Computed values

transition-state theory on optB88-vdW//r²SCAN+rVV10 run on amorphous SiO2 with 4.1 OH/nm², reaction [C5H13O2Si]* + Mo(cht)(CO)3 → [C5H13O2Si]Mo(cht)(CO)2* + CO (Mo(cht)(CO)3 = tricarbonyl(cycloheptatriene)molybdenum) at a full inhibitor layer of trimethoxy(propyl)silane (bound by Si(nPr)(OMe)3 + H* → SiC5H13O2* + CH4O; 2.8 per nm²), less one molecule per cell,, 1.45 nm² supercell, gas pressure 10 Pa (remark: not checked against measurements; from a constrained structure, not a true saddle; one patch of a glass that a learned potential made; the constraint may raise the top; the slab has a lower form; with estimated vibrations) finished: log10(r_net / s⁻¹) per site at 150 °C, competing reactions neglected = -13.4, log10(r_net / s⁻¹) per site at 250 °C, competing reactions neglected = -11.0, log10(r_net / s⁻¹) per site at 350 °C, competing reactions neglected = -9.4
transition-state theory on rev-vdW-DF2//r²SCAN+rVV10 run on pristine (100) surface of TiN, reaction Et2S2 → C2H5S* + C2H5S* (Et2S2 = diethyl disulfide), 1.16 nm² supercell, gas pressure 10 Pa (remark: this method missed its lab check on sticking probabilities; an upper limit; no saddle was found) finished: log10(r_net / s⁻¹) per site at 150 °C, competing reactions neglected = 4.4, log10(r_net / s⁻¹) per site at 250 °C, competing reactions neglected = 4.3, log10(r_net / s⁻¹) per site at 350 °C, competing reactions neglected = 4.3, log10(r_net / s⁻¹) per site at 450 °C, competing reactions neglected = 4.1
transition-state theory on ωB97M-V//r²SCAN+rVV10 run on amorphous HfO2 with 6.7 OH/nm², reaction C3H9OSi* + H2O → C3H10OSi + OH* at a full inhibitor layer of hexamethyldisilazane (bound by SiMe3(NHSiMe3) + H* → SiC3H9* + SiC3H11N; 2.5 per nm²), 1.19 nm² supercell, gas pressure 10 Pa (remark: r2SCAN+rVV10 missed its lab check on layers' densities and losses; one patch of a glass that a learned potential made) finished: log10(r_net / s⁻¹) per site at 150 °C, competing reactions neglected = -1.1, log10(r_net / s⁻¹) per site at 250 °C, competing reactions neglected = -0.8, log10(r_net / s⁻¹) per site at 350 °C, competing reactions neglected = -0.6, log10(r_net / s⁻¹) per site at 450 °C, competing reactions neglected = -0.4
transition-state theory on optB88-vdW//r²SCAN+rVV10 run on pristine W(110), reaction MoCl5 → MoCl4* + Cl* at a full inhibitor layer of diethyl sulfide (bound by Et2S → C2H5S* + C2H5*; 2.7 per nm²), less one molecule per cell,, 1.48 nm² supercell, gas pressure 10 Pa (remark: not checked against measurements; no saddle was found; the inhibitors move aside, over an unknown barrier; the product can fall back, so it assumes a further step that takes 1 s; the products lie above the transition state; with estimated vibrations) finished: log10(r_net / s⁻¹) per site at 250 °C, competing reactions neglected = -4.4, log10(r_net / s⁻¹) per site at 400 °C, competing reactions neglected = -3.4, log10(r_net / s⁻¹) per site at 550 °C, competing reactions neglected = -2.8
transition-state theory on r²SCAN+rVV10 run on Ru(0001) precovered with one monolayer of H in threefold fcc hollows, reaction HfCl4 → HfCl3* + Cl*, 1.01 nm² supercell, gas pressure 10 Pa (remark: this method missed its lab check on sticking probabilities; another reaction may be faster; the product can fall back, so it assumes a further step that takes 1 s) finished: log10(r_net / s⁻¹) per site at 150 °C, competing reactions neglected = -11.1, log10(r_net / s⁻¹) per site at 250 °C, competing reactions neglected = -11.5, log10(r_net / s⁻¹) per site at 350 °C, competing reactions neglected = -11.7, log10(r_net / s⁻¹) per site at 450 °C, competing reactions neglected = -11.8
transition-state theory on HSE06-D3(BJ)//r²SCAN+rVV10 run on amorphous Al2O3 with 7.2 OH/nm², reaction OH* + Hthd → thd* + H2O (Hthd = 2,2,6,6-tetramethyl-3,5-heptanedione (enol)), 2.22 nm² supercell, gas pressure 10 Pa (remark: r2SCAN+rVV10 missed its lab check on sticking probabilities; one patch of a glass that a learned potential made; the slab has a lower form) finished: log10(r_net / s⁻¹) per site at 150 °C, competing reactions neglected = 4.2, log10(r_net / s⁻¹) per site at 250 °C, competing reactions neglected = 4.1, log10(r_net / s⁻¹) per site at 350 °C, competing reactions neglected = 3.4, log10(r_net / s⁻¹) per site at 450 °C, competing reactions neglected = 2.7
transition-state theory on HSE06-D3(BJ)//r²SCAN+rVV10 run on a-Si3N4 with 4.3 NH2/nm² and 4.3 NH/nm², reaction Ru(tmm)(CO)3 → Ru(tmm)(CO)2* + CO (Ru(tmm)(CO)3 = tricarbonyl(trimethylenemethane)ruthenium) at a full inhibitor layer of acetylacetone (enol) (bound by Hacac + NH2* → C5H7O2* + NH3; 3.4 per nm²), less one molecule per cell,, 1.16 nm² supercell, gas pressure 10 Pa (remark: not checked against measurements; from a constrained structure, not a true saddle; its edge-sharing tetrahedra may be unusually reactive; one patch of a glass that a learned potential made; the slab has a lower form; with estimated vibrations) finished: log10(r_net / s⁻¹) per site at 150 °C, competing reactions neglected = -17.5, log10(r_net / s⁻¹) per site at 250 °C, competing reactions neglected = -14.2, log10(r_net / s⁻¹) per site at 350 °C, competing reactions neglected = -11.9
transition-state theory on optB88-vdW//r²SCAN+rVV10 run on pristine Cu(111), reaction RuO4 → RuO4* (between the inhibitors) at a full inhibitor layer of benzotriazole (bound by benzotriazole → C6H4N3* + ½ H2; 4.7 per nm²), 1.48 nm² supercell, gas pressure 10 Pa (remark: not checked against measurements; from a constrained structure, not a true saddle; the adsorbed precursor is ionized, so this holds only at about one per cell; the inhibitors move aside, over an unknown barrier; the top may be a constrained point on the way into the layer; with estimated vibrations) finished: log10(r_net / s⁻¹) per site at 150 °C, competing reactions neglected = -10.8, log10(r_net / s⁻¹) per site at 250 °C, competing reactions neglected = -8.6, log10(r_net / s⁻¹) per site at 350 °C, competing reactions neglected = -7.1
transition-state theory on r²SCAN+rVV10 run on pristine Mo(110), reaction SiH3(NiPr2) → SiH3* + NiPr2* (SiH3(NiPr2) = (diisopropylamino)silane), 1.12 nm² supercell, gas pressure 10 Pa (remark: this method missed its lab check on sticking probabilities; the product can fall back, so it assumes a further step that takes 1 s; with estimated vibrations) finished: log10(r_net / s⁻¹) per site at 150 °C, competing reactions neglected = 0.3, log10(r_net / s⁻¹) per site at 250 °C, competing reactions neglected = 0.2, log10(r_net / s⁻¹) per site at 350 °C, competing reactions neglected = 0.1, log10(r_net / s⁻¹) per site at 450 °C, competing reactions neglected = 0.1
transition-state theory on r²SCAN+rVV10 run on Cu native-oxide surrogate, Cu2O(100) with 5.6 bridging OH per square nanometer, reaction Hf(NMe2)4 → Hf(NMe2)3* + NMe2* (Hf(NMe2)4 = tetrakis(dimethylamido)hafnium) at a full inhibitor layer of 3-hexyne (bound by hexyne + H* → C6H11*; 2.8 per nm²), 1.43 nm² supercell, gas pressure 10 Pa (remark: not checked against measurements; a higher saddle may lie on the way; a product has no bond to the surface, and might desorb; a surface atom is drawn up, over an unknown barrier; an unconfirmed saddle; the product can fall back, so it assumes a further step that takes 1 s; with estimated vibrations) finished: log10(r_net / s⁻¹) per site at 150 °C, competing reactions neglected = -26.4, log10(r_net / s⁻¹) per site at 250 °C, competing reactions neglected = -24.8, log10(r_net / s⁻¹) per site at 350 °C, competing reactions neglected = -23.7
transition-state theory on r²SCAN+rVV10 run on hydroxylated monoclinic ZrO2 (-111) surface with a bridging OH density of 4.5 nm⁻², reaction MoO2Cl2 → MoO2Cl* + Cl*, 1.33 nm² supercell, gas pressure 10 Pa (remark: this method missed its lab check on sticking probabilities; includes a rearrangement of the surface; other bonds change too; the product can fall back, so it assumes a further step that takes 1 s; with estimated vibrations) finished: log10(r_net / s⁻¹) per site at 150 °C, competing reactions neglected = -1.7, log10(r_net / s⁻¹) per site at 250 °C, competing reactions neglected = -1.4, log10(r_net / s⁻¹) per site at 350 °C, competing reactions neglected = -1.2, log10(r_net / s⁻¹) per site at 450 °C, competing reactions neglected = -1.1